Computed values

Os2KCsF12 in R-3m; DFT (LDA); theoretical VBM–CBM gap 0.92 eV
RuMgAs in Pnma, Sn atom occupying an As lattice site (SnAs), 1/8 substitution; LAK; mean density of states in a window of roughly ±0.4 eV centred on EF 0.396 states/eV per atom
GeSi5 in Cc, P atom occupying a Si lattice site (PSi) (site 3 of 5), 1/60 substitution; DFT-PBEsol; theoretical gap between the highest occupied and lowest unoccupied levels 0.000 eV
Li3BaNb4O12 in Im-3, neutral O vacancy, 40-atom cell; HSE12s; mean density of states in a window of roughly ±0.4 eV centred on EF 0.153 states/eV per atom
V2WSi2 in P4/mbm, (100) surface, 12.9 Å film; DFT-r2SCAN; surface energy γ 2.50 J/m2
Ga2Zn4Ca3Sr3 in P3m1; MACE-MPA-0 (machine-learned potential); polycrystalline shear modulus in the Voigt-Reuss-Hill approximation 19.41 GPa; Young's modulus E in the Hill approximation 47.16 GPa; highest Γ-point phonon frequency of the simulation cell 149.9 cm⁻¹; alloy formation enthalpy from the P-3m1 parent compounds Ca3Zn2Ga and Sr3Zn2Ga 13.83 meV/atom; VRH Poisson's ratio 0.215; longitudinal acoustic velocity (polycrystalline average) 3.685 km/s
Ga5InP6 in P2, neutral vacancy on the P sublattice (VP) (next to 3 Ga and 1 In), supercell size: 24 atoms; DFT-r2SCAN; mean outward displacement of first-shell atoms from the defect site -0.119 angstrom; largest host-atom relaxation distance 0.786 angstrom
Cr4CP3 in C2; DFT-r2SCAN; ρ_calc 5.901 g/cm^3; average nearest-neighbour interatomic distance 2.099 angstrom; a-axis lattice constant 8.195 angstrom; unit-cell edge length b 7.842 angstrom; unit-cell parameter c 5.881 angstrom; conventional unit cell angle β 111.2 deg